First-principles data

At the RPBE//PBE0-D3(BJ) level, the gas-phase reaction Si(CH3)3(OH) → Si(CH2)(CH3)2(OH) + H (remark: not checked against measurements) shows a ΔH_r(T = 298 K) of 398.3 kJ/mol.
According to DFT-r2SCAN, B on Si's site in 4H-SiC (space group P63mc) (4H polytype, charge -1, C3v symmetry, atom: the defect's B, with 4 C as neighbours) has an ω_E (stiffest axis, all other atoms clamped) of 620 cm⁻¹, an Einstein-oscillator wavenumber ν̃_E for one atom vibrating along its second-stiffest axis in an otherwise rigid lattice of 617 cm⁻¹ and an Einstein-oscillator wavenumber ν̃_E for one atom vibrating along its axis of smallest force constant in an otherwise rigid lattice of 602 cm⁻¹.
At the DFT-r2SCAN level, the Σ51 (551)[1-10] symmetric tilt grain boundary in diamond-cubic Si shows a maximum interstitial hole radius (hole center to nearest nucleus) of 2.72 Å.
At the HSE06 on r²SCAN+rVV10 geometries level, layered hexagonal phase of Al0.67Sc0.33N with a lanthanum cation fraction of 8.33%, constrained to stay flat (lattice-matched in plane to wurtzite (0001), biaxially strained by -1%, one SQS supercell (Al28Sc16La4N48)) (remark: not checked against measurements) shows an energy relative to the wurtzite film of 366.6 meV per formula unit.